{"formula": "Li₂NbO₆Ta", "sg": "P4mm", "xc": "r²SCAN", "E_coh with spin-orbit coupling [eV/atom]": 6.19}
{"formula": "Si₀.₈₇₅Cr₀.₁₂₅Se₂", "sg": "P2₁/c", "case": "configurationally random alloy", "xc": "r2SCAN+rVV10", "average sphere-integrated spin moment magnitude per Cr atom [μ_B]": 2.10}
{"formula": "Fe₂Ge₂Y", "sg": "I4/mmm", "case": "Vac_{Ge} (q = 0), Ge-rich conditions", "xc": "r²SCAN", "formation energy without structural relaxation [eV]": 2.76, "ΔM_tot [μ_B]": 1}
{"formula": "AsTe", "sg": "Fm3̄m", "case": "(111) slab, top layer a half-occupied layer of As, then Te", "xc": "r2SCAN+rVV10", "γ_surf [J/m²]": 0.46}
{"formula": "CaLu2O4", "sg": "Pnma", "case": "interstitial Lu", "xc": "DD-RSH-CAM", "E(3+/+) - E_VBM [eV]": 5.45, "E_CBM - E(3+/+) [eV]": 1.40, "E(+/0) - E_VBM [eV]": 5.57, "E_CBM - E(+/0) [eV]": 1.28}
{"formula": "Ba₄InNbO₈", "sg": "Cmmm", "case": "(010) slab, top layer O, then Ba₂O, from the bulk band edges", "xc": "r²SCAN", "electron affinity χ [eV]": 0.29}
{"formula": "Cd₃HgSe₄", "sg": "P4̄3m", "case": "Se_{Cd}", "xc": "r2SCAN+rVV10 with HSE06 band edges", "number of unpaired electrons in the +2 charge state": 0.00, "number of unpaired electrons in the +1 charge state": 1, "number of unpaired electrons in the 0 charge state": 0.00}
{"formula": "tetragonal LaVO4", "sg": "I41/amd", "case": "N on O's site", "xc": "r2SCAN with HSE06 band edges", "number of unpaired electrons in the +1 charge state": 2, "number of unpaired electrons in the 0 charge state": 1, "number of unpaired electrons in the -1 charge state": 0.00}
{"formula": "Mg₂PtSi", "sg": "P6₃/mmc", "case": "(0001) slab, top layer Mg, then PtSi", "xc": "r²SCAN", "isotropic part of the surface stress tensor (positive for tension) [N/m]": 1.3}
{"formula": "La₂MgMoO₆", "sg": "P1̄", "case": "(11̄1) slab, top layer 2 O, then O", "xc": "r2SCAN+U", "γ_surf [J/m²]": 1.22}
{"formula": "AgZn3GaS5", "sg": "P1", "case": "Zn vacancy, site 1a at 0.01 0.79 0.41", "xc": "HSE06", "remark": "further charges may be stable", "E(2+/0) - E_VBM [eV]": 0.23, "E_CBM - E(2+/0) [eV]": 2.63, "E(0/2-) - E_VBM [eV]": 0.93, "E_CBM - E(0/2-) [eV]": 1.92}
{"formula": "RuSnTe", "sg": "P2₁/c", "case": "(101̄) slab, top layer Sn, then Te, from the bulk band edges", "xc": "HSE06", "ionization potential (IP) [eV]": 4.68}
{"formula": "BaO₇Si₂Zn₂", "sg": "Cmcm", "case": "Vac_{Zn}", "xc": "r2SCAN with HSE06 band edges", "remark": "further charges may be stable", "ZPL position for electron capture by a center of charge -1 [eV]": 3.02, "reorganization energy for electron capture by the q = -1 defect [eV]": 1.36, "mean phonon energy ħω for electron capture at q = -1 [meV]": 74, "lower bound on the Huang–Rhys factor S for electron capture in charge state -1": 18.5, "configuration-coordinate crossing-point barrier for electron capture by the -1 charge state [eV]": 0.51, "emission peak energy for radiative electron capture in charge state -1 [eV]": 1.66}
{"formula": "Cr₃NNb₃", "sg": "Fd3̄m", "case": "Vac_{Nb} (q = 0), Nb-rich conditions", "xc": "r²SCAN", "formation energy without structural relaxation [eV]": 4.27, "ΔM_tot [μ_B]": -0.4}
{"formula": "As₃LaZn₃", "sg": "Pnma", "case": "Hᵢ, at the chemical potential limit most favorable to the defect", "xc": "r2SCAN with HSE06 band edges", "defect formation enthalpy with the Fermi energy at midgap [eV]": 1.47}
{"formula": "2H-MoS₂", "case": "nearest-neighbor W_{Mo}–P_{S} pair", "xc": "r²SCAN", "ΔE relative to the closest pair (lowest found, q = -1, d = 3.98 Å) [eV]": -0.04, "ΔE relative to the closest pair (lowest found, q = -1, d = 4.61 Å) [eV]": -0.03, "ΔE relative to the closest pair (lowest found, q = -1, d = 5.08 Å) [eV]": -0.03}